formula & symmetry & case & functional & remark & result \\
\hline
In$_4$SnSe$_2$S$_6$ & No. 8 & interstitial Ag atom (Ag$_{\mathrm{i}}$) & r²SCAN+rVV10 & - & effective volume of one added silver atom 22.3 Å3; difference in total cell magnetic moment (with minus without one interstitial Ag atom) 0.00 μB \\
TlMg$_3$In$_5$Te$_{12}$ & No. 5 & interstitial Ag atom (Ag$_{\mathrm{i}}$) & r²SCAN+rVV10 & - & effective volume of one added silver atom 28.5 Å3; difference in total cell magnetic moment (with minus without one interstitial Ag atom) 0.00 μB \\
HgScInSnS$_6$ & No. 109 & interstitial Ag atom (Ag$_{\mathrm{i}}$) & r²SCAN+rVV10 & - & effective volume of one added silver atom 10.0 Å3; difference in total cell magnetic moment (with minus without one interstitial Ag atom) 0.00 μB \\
In$_8$Se$_7$S$_5$ & No. 44 & interstitial Ag atom (Ag$_{\mathrm{i}}$) & r²SCAN+rVV10 & - & effective volume of one added silver atom 2.4 Å3; difference in total cell magnetic moment (with minus without one interstitial Ag atom) 0.00 μB \\
HgCdSeS & No. 160 & interstitial Ag atom (Ag$_{\mathrm{i}}$) & r²SCAN+rVV10 & - & effective volume of one added silver atom 19.2 Å3; difference in total cell magnetic moment (with minus without one interstitial Ag atom) 0.00 μB \\
MgIn2Te4 & I-4 & interstitial Ag & r²SCAN+rVV10 & in a cell of 14 atoms & effective volume of one added silver atom 29.8 Å3 \\
Cd5Se4S & P3m1 & interstitial Ag & r²SCAN+rVV10 & - & effective volume of one added silver atom 17.0 Å3; difference in total cell magnetic moment (with minus without one interstitial Ag atom) 0.00 μB \\
TaVO$_5$ & No. 62 & interstitial Ag atom (Ag$_{\mathrm{i}}$) & DFT (r2SCAN) & - & effective volume of one added silver atom -11.7 Å3; difference in total cell magnetic moment (with minus without one interstitial Ag atom) 0.00 μB \\
AlW(PO$_4$)$_3$ & No. 148 & interstitial Ag atom (Ag$_{\mathrm{i}}$) & DFT (r2SCAN) & - & effective volume of one added silver atom 9.4 Å3; difference in total cell magnetic moment (with minus without one interstitial Ag atom) 0.99 μB \\
Hg$_2$GeTe$_2$Se$_2$ & No. 5 & interstitial Ag atom (Ag$_{\mathrm{i}}$) & r²SCAN+rVV10 & - & effective volume of one added silver atom 34.1 Å3; difference in total cell magnetic moment (with minus without one interstitial Ag atom) 0.00 μB \\
Lu$_3$ScCr$_6$O$_{24}$ & No. 5 & interstitial Ag atom (Ag$_{\mathrm{i}}$) & DFT (r2SCAN) & - & effective volume of one added silver atom 4.9 Å3; difference in total cell magnetic moment (with minus without one interstitial Ag atom) 0.81 μB \\
Mg2SnSe4 & P2/m & interstitial Ag & DFT (r2SCAN) & in a cell of 49 atoms & effective volume of one added silver atom 7.9 Å3 \\